Calculated properties

- (111)-oriented aluminum with 3.6 × 10¹⁴ chlorine atoms/cm² added to its bare surface, recoil ejection of Cl from the surface, T = 0 K, cell area A = 0.83 nm², outward recoil ⊥ surface, outermost Cl bound to 1 surface Al: r²SCAN Cl–Al internuclear separation for the bond holding it to the surface before the recoil is applied 2.12 Å, Bader charge on the kicked Cl atom before the kick -0.80 e, average net atomic charge (Bader) per Al atom bonded to it before the recoil is applied 1.52 e